Formula; Case; Functional; Remark; Result
SnO2 (P42/mnm) heavily doped with S to 1.7×10²¹ cm⁻³ (3.12% substitution of O); periodic array of neutral dopants, at the undoped r2SCAN lattice, site symmetry m; r2SCAN meta-GGA; "not checked against measurements; another form is close in energy, and other methods may prefer it"; "mean S nearest-neighbour bond length 2.328 Å; shortest bond length around S 2.311 Å; longest first-neighbour distance around the sulfur atom 2.337 Å; displacement Δr of S relative to the host lattice site 0.48 Å; mean bond distance between the atom to be replaced and its first neighbours in the perfect host crystal 2.064 Å; average relative lattice constant change expected on relaxing the supercell 0.735 %"
F-43m InP host with sulfur incorporated at 3.7% of the phosphorus lattice positions (7.3×10²⁰ cm⁻³); periodic array of neutral dopants, at the undoped r2SCAN+rVV10 lattice, site symmetry -43m; r2SCAN meta-GGA; not checked against measurements; "mean S nearest-neighbour bond length 2.625 Å; displacement Δr of S relative to the host lattice site 0.00 Å; mean bond distance between the atom to be replaced and its first neighbours in the perfect host crystal 2.549 Å"